DFT results

| compound | symmetry | system | theory | remark | result |
|---|---|---|---|---|---|
| ScAs$_3$O$_9$ | No. 9 | n-type conduction | HSE06 with spin–orbit coupling | - | Seebeck coefficient (1e+18 cm⁻³ doping, 300 K) -429 μV/K; Seebeck coefficient (1e+19 cm⁻³ doping, 300 K) -237 μV/K; Seebeck coefficient (1e+20 cm⁻³ doping, 300 K) -82 μV/K; Seebeck coefficient (1e+21 cm⁻³ doping, 300 K) -17 μV/K |
| LuPt$_2$B | No. 180 | n-type conduction | r2SCAN with spin–orbit coupling | The undoped crystal's own electrons and holes change the coefficient by 10 μV/K or more up to 10²⁰ per cm³ at 300 K, up to 10²¹ at 600 K and up to 10²¹ at 900 K, and the second set's often at heavier doping and lower temperature too. Those values, of which some even have their sign reversed, hang on the overlap, and on giving electrons and holes the same relaxation time. r2SCAN can close a real gap. HSE06 gives these bands no gap | maximum PF/τ at room temperature 4.6 ×10¹⁰ W/(m K² s); maximum PF/τ at 600 K 13 ×10¹⁰ W/(m K² s); maximum PF/τ at 900 K 21 ×10¹⁰ W/(m K² s) |
| Pt$_3$CrO$_8$ | No. 186 | - | r2SCAN | - | one-dimensional r.m.s. amplitude of vibration of platinum atoms at 0 K 0.025 Å; one-dimensional r.m.s. amplitude of vibration of chromium atoms at 0 K 0.036 Å; one-dimensional r.m.s. amplitude of vibration of oxygen atoms at 0 K 0.050 Å |
| DyCuGe | No. 186 | - | r2SCAN | - | ω$_p$ 2.2 eV; Fermi velocity v$_F$ (rms) 0.47 ×10⁶ m/s; logarithmic moment ω$_{ln}$ of the Eliashberg function 13 meV; Allen–Dynes root-mean-square phonon frequency ω$_2$ 16 meV; product λ⟨ω²⟩ of electron-phonon coupling strength and mean-square phonon energy 34 meV²; phonon energy ħω where cumulative λ(ω) reaches λ/2 14 meV |
| Sm$_4$Ge$_3$S$_{12}$ | No. 161 | - | r2SCAN | - | mean phonon frequency ⟨ω⟩ for Sm atoms 97 cm^-1; mean phonon frequency ⟨ω⟩ for Ge atoms 213 cm^-1; mean phonon frequency ⟨ω⟩ for S atoms 243 cm^-1 |
| Sr$_2$Al$_2$SiO$_7$ | No. 4 | - | r2SCAN | - | one-dimensional r.m.s. amplitude of vibration of strontium atoms at 298 K 0.082 Å; one-dimensional r.m.s. amplitude of vibration of aluminum atoms at 298 K 0.068 Å; one-dimensional r.m.s. amplitude of vibration of silicon atoms at 298 K 0.066 Å; one-dimensional r.m.s. amplitude of vibration of oxygen atoms at 298 K 0.086 Å |
| Eu2MnSi2O7 | P-421m | - | r2SCAN+U | may be too low, without LO-TO splitting | phonon cutoff frequency 1035 cm^-1 |
| Li$_2$Nb$_4$O$_{11}$ | No. 12 | holes | r2SCAN with spin–orbit coupling | The holes are so heavy that they may hop rather than move in bands, which the calculation assumes | Seebeck coefficient (1e+18 cm⁻³ doping, 600 K) 773 μV/K; Seebeck coefficient (1e+19 cm⁻³ doping, 600 K) 574 μV/K; Seebeck coefficient (1e+20 cm⁻³ doping, 600 K) 375 μV/K; Seebeck coefficient (1e+21 cm⁻³ doping, 600 K) 172 μV/K |
| Al1 B2 Bi1 O6 | No. 5 | - | r2SCAN | - | highest longitudinal piezoelectric constant e 1.22 C/m²; maximum thickness-mode electromechanical coupling coefficient k_t² 26.1 %; maximum thickness-shear electromechanical coupling coefficient k² 26.4 %; maximum effective transverse piezoelectric coefficient e$_{31}$,f 0.96 C/m²; maximum piezoelectric energy-harvesting figure of merit (FOM) 13.0 GPa |
| LaCuO$_3$ | No. 40 | - | r2SCAN | - | refractive index n$_a$ (E ∥ a) 2.809; refractive index for polarisation parallel to the b-axis 2.424; refractive index for polarisation parallel to the c-axis 2.173 |
| beta-GaS | - | - | r2SCAN+rVV10 | - | mass-specific heat capacity at room temperature 0.440 J/g·K |
| MgBeSn$_2$P$_4$ | No. 82 | - | r2SCAN | signs depend on the cell's orientation | second-harmonic generation coefficient d14 42.2 pm/V; second-harmonic generation coefficient d31 19.5 pm/V |
| wurtz-kesterite Li$_2$ZnSnSe$_4$ | - | holes | r2SCAN with spin–orbit coupling | - | maximum PF/τ at room temperature 6.7 ×10¹⁰ W/(m K² s); maximum PF/τ at 600 K 16 ×10¹⁰ W/(m K² s); maximum PF/τ at 900 K 23 ×10¹⁰ W/(m K² s) |
| HfTi$_2$Pt$_4$Sb$_4$ | No. 121 | - | r2SCAN | - | highest polar LO phonon frequency 264 cm^-1 |
| CuGa5S8 | P-42m | at 600 K | r2SCAN | - | 50% quantile of the κ$_L$-weighted phonon frequency distribution 41 cm^-1; 90% quantile of the κ$_L$-weighted phonon frequency distribution 101 cm^-1 |
| Cd$_2$ZnTe$_3$ | No. 9 | holes | HSE06 with spin–orbit coupling | - | Seebeck coefficient (1e+18 cm⁻³ doping, 900 K) 614 μV/K; Seebeck coefficient (1e+19 cm⁻³ doping, 900 K) 416 μV/K; Seebeck coefficient (1e+20 cm⁻³ doping, 900 K) 227 μV/K; Seebeck coefficient (1e+21 cm⁻³ doping, 900 K) 80 μV/K |